monoclinic MnNiP4 in P2/m
functional: r²SCAN
σ_abs/V for a small spherical nanoparticle in water at λ = 400–700 nm: 9.3 μm²/μm³
σ_abs/V for a small spherical nanoparticle in water at λ = 700–1350 nm: 2.2 μm²/μm³

rhombohedral Ba2NiRuGa6 in R-3m
functional: r²SCAN
magnitude of e²qQ/h at the Ni site: 8.47 MHz
frequency of the uppermost Ni NQR line: 4.23 MHz
electric field gradient (EFG) Vzz at ruthenium nuclei: -1.35 ×10²¹ V/m²
asymmetry parameter of the electric field gradient at Ru: 0.00
magnitude of e²qQ/h at the Ru site: 15.0 MHz
frequency of the uppermost Ru NQR line: 4.50 MHz

orthorhombic Ti4Zn3Al in Pmmm
functional: r²SCAN
formation enthalpy: -0.31 eV per atom

orthorhombic La3Ga2Si3 in Cmcm
functional: r²SCAN
number of 5d electrons per lanthanum atom in filled states: 2.2
band center ε_5d − EF of occupied La states: -2.07 eV
number of 4f electrons per lanthanum atom in filled states: 0.1
band center ε_4f − EF of occupied La states: -1.61 eV
number of 4s electrons per gallium atom in filled states: 1.0
band center ε_4s − EF of occupied Ga states: -7.18 eV

KNaCdO2 in C2/c
functional: r²SCAN
magnitude of e²qQ/h at the Na site: 4.38 MHz
frequency of the uppermost Na NQR line: 2.23 MHz
electric field gradient (EFG) Vzz at cadmium nuclei: -9.06 ×10²¹ V/m²
asymmetry parameter of the electric field gradient at Cd: 0.79
electric field gradient (EFG) Vzz at oxygen nuclei: -4.18 ×10²¹ V/m²
asymmetry parameter of the electric field gradient at O: 0.09

orthorhombic Cu2FeGeS4 in Pmn2_1
functional: r²SCAN
hole effective mass along the a axis: 2.9 m0
b-axis hole effective mass: 4.3 m0
hole effective mass along [001]: 6.5 m0

cubic PdInSb in F-43m
functional: r²SCAN
L*: 81
a*: -3
yellowness (b*): -3
CIELAB chroma C*: 4

CsPaPt2Sb2 in P-3m1
functional: r2SCAN+rVV10
L*: 69
a*: -2
yellowness (b*): 5
CIELAB chroma C*: 5

orthorhombic Sr2AgSb in Amm2
functional: r2SCAN+rVV10
interband contribution to ε2 at 3 eV: 11
interband contribution to ε2 at 5 eV: 5.5

monoclinic Ac(CN2)Cl in P2_1/m
functional: r²SCAN
calculated smallest direct gap including spin–orbit coupling (SOC): 4.66 eV

BaYGe4N7 in P63mc
functional: GW (G0W0 from r2SCAN)
calculated smallest direct gap: 3.07 eV
quasi-particle pole strength at the valence band top: 0.77
renormalisation factor Z at the conduction-band minimum: 0.82
calculated band gap with SOC: 3.07 eV
calculated smallest direct gap including spin–orbit coupling (SOC): 3.07 eV

La3Cu2Zn2As4 in P-3m1
functional: r²SCAN
real permittivity ε′ at 633 nm: 8.5
absorptive part ε2 of the complex permittivity for 633 nm light: 12